[r2SCAN] MgHfAs2 (R-3m), (11-20) surface, 9.5 Å film: surface energy = 1.24 J m-2
[EAM (force field)] CoPt2Ni (Pmm2), (110) surface, 6.5 Å film: surface energy = 2.32 J m-2
[HSE06] triclinic Ag4 Al5 (P-1, no. 2), (100)-oriented surface, slab thickness = 16.1 Å (remark: doubtful: it includes the strain energy of another functional's geometry): surface energy = 0.96 J m-2
[PET-OMat-S (machine-learned potential)] monoclinic Cu3 F2 O2 (P2_1/c, no. 14), (010)-oriented surface, slab thickness = 12.0 Å: surface energy = 0.67 J m-2
[PET-OMat-S (machine-learned potential)] trigonal Ag1 Al3 Ni2 (P3m1, no. 156), (11-20)-oriented surface, slab thickness = 6.9 Å: surface energy = 1.24 J m-2
[HSE06] rhombohedral Co1 Fe2 Ni1 (R3m, no. 160), (11-20)-oriented surface, slab thickness = 4.9 Å (remark: doubtful: it includes the strain energy of another functional's geometry): surface energy = 1.75 J m-2
[SG4] tetragonal Ge2 Mg1 Sr1 Zn1 (I-4m2, no. 119), (100)-oriented surface, slab thickness = 4.4 Å (remark: doubtful: it includes the strain energy of another functional's geometry): surface energy = 0.88 J m-2
[MACE-MPA-0 (machine-learned potential)] tetragonal Ru1 Zn4 (I4/m, no. 87), (110)-oriented surface, slab thickness = 8.8 Å: surface energy = 0.93 J m-2
[PBEsol] cubic Fe1 Mo1 Ta2 (Fm-3m, no. 225), (110)-oriented surface, slab thickness = 6.6 Å (remark: doubtful): surface energy = 3.07 J m-2
[N12] orthorhombic Pt3 Sn2 (Pnma, no. 62), (001)-oriented surface, slab thickness = 8.8 Å (remark: doubtful: it includes the strain energy of another functional's geometry): surface energy = 0.88 J m-2
[r2SCAN] monoclinic Ag3 Cs1 Se2 (C2/m, no. 12), (100)-oriented surface, slab thickness = 15.2 Å: surface energy = 0.45 J m-2
[SOGGA] Pt3Ag2 (P-3m1), (0001) surface, 11.8 Å film (remark: doubtful: it includes the strain energy of another functional's geometry): surface energy = 1.46 J m-2
[HSE06] TiRu6Al5 (Cmmm), (010) surface, 12.7 Å film (remark: doubtful: it includes the strain energy of another functional's geometry): surface energy = 2.44 J m-2
[PET-OMat-S (machine-learned potential)] monoclinic Ba2 Sn1 Zn1 (P2_1/m, no. 11), (010)-oriented surface, slab thickness = 12.0 Å: surface energy = 0.44 J m-2
[MACE-MPA-0 (machine-learned potential)] Y3Rh2Au3 (P-62m), (10-10) surface, 18.5 Å film: surface energy = 1.33 J m-2
[r2SCAN+rVV10] LaNi2SbN (Cmcm), (100) surface, 3.8 Å film: surface energy = 1.29 J m-2
[r2SCAN] gersdorffite-Pca21 (NiAsS), (010)-oriented surface, slab thickness = 11.2 Å: surface energy = 0.70 J m-2
[PBEsol] orthorhombic Al2 O3 (Cmc2_1, no. 36), (100)-oriented surface, slab thickness = 9.7 Å: surface energy = 1.70 J m-2 [experiment: Al2 O3 (phase not stated): mean surface energy = 0.905 J/m² (polycrystal)]
[r2SCAN] Hf2N2O (P21/m), (010) surface, 6.8 Å film: surface energy = 1.69 J m-2
[r2SCAN] tetragonal Li1 O4 P1 Zn1 (I-4, no. 82), (100)-oriented surface, slab thickness = 4.7 Å: surface energy = 0.75 J m-2
[PET-OMAD-S (machine-learned potential)] rhombohedral Pd3 Te4 (R-3m, no. 166), (10-11)-oriented surface, slab thickness = 3.5 Å: surface energy = 0.46 J m-2
[GAM] monoclinic Cd3 Li1 O4 Rb1 (Cm, no. 8), (010)-oriented surface, slab thickness = 5.5 Å (remark: doubtful: it includes the strain energy of another functional's geometry): surface energy = 0.68 J m-2
[HSE06] tetragonal Al1 Rh2 Ti1 (I4/mmm, no. 139), (100)-oriented surface, slab thickness = 8.2 Å (remark: doubtful: it includes the strain energy of another functional's geometry): surface energy = 2.46 J m-2
[PBEsol] Ni3Sn2Sb (Cmcm), (110) surface, 5.9 Å film: surface energy = 1.36 J m-2